Calculated properties

- Si2GeO6 [#21]: LDA (remark: doubtful: it includes the strain energy of another functional's geometry) alloy formation enthalpy from the P6422 parent compounds SiO2 and GeO2 5.781 meV/atom